Zn3P2O8 in C2/c
functional: GGA-PBE
electron effective mass: 0.45 m₀

ZnPbO2 in P4mm
functional: DFT-LDA
remark: doubtful
electron effective mass: 0.38 m₀

WTe2, sheet
functional: DFT-LDA
electron effective mass: 0.31 m₀

ZnMgO2 in P3m1, +0.8% uniaxial strain along [0001]
functional: GGA-PBE
electron effective mass: 0.26 m₀

PbI2, sheet
functional: GGA-PBE
electron effective mass: 0.28 m₀

CuGaSSe in Cc, +1.2% biaxial strain in the (100) plane
functional: RPBE
electron effective mass: 0.08 m₀

CdPbSSe in P3m1, +0.5% uniaxial strain along [11-20]
functional: GGA-PBE
remark: doubtful
electron effective mass: 0.28 m₀

BaSrZr2O6 in Pmm2
functional: GGA-PBEsol
electron effective mass: 0.57 m₀

AlYN2 in C2/m
functional: rev-vdW-DF2
electron effective mass: 0.32 m₀

Zr2CaSrO6 in P4/mmm
functional: DFT-LDA
electron effective mass: 0.48 m₀

geikielite (TiMgO3)
functional: GGA-PBEsol
remark: doubtful: the k-points may have missed a band edge, or a crossing of bands
electron effective mass: 3.62 m₀

ScHO2 in Cmc21
functional: DFT-LDA
electron effective mass: 1.55 m₀

SnSi5C6 in C2, at 20 GPa
functional: GFN1-xTB (tight binding)
remark: doubtful
electron effective mass: 0.41 m₀

PdFeAs2Se2 in P21
functional: GGA-PBEsol
remark: doubtful: the gap is so narrow that the bands may be inverted
electron effective mass: 0.30 m₀

Mg4GeSiO8 in P3m1, +0.8% uniaxial strain along [0001]
functional: r2SCAN meta-GGA
remark: doubtful: the differences between the cells may be largely numerical noise or rounding
electron effective mass: 0.43 m₀

HfAl2SrO6 in I-42m
functional: GGA-PBEsol
electron effective mass: 1.16 m₀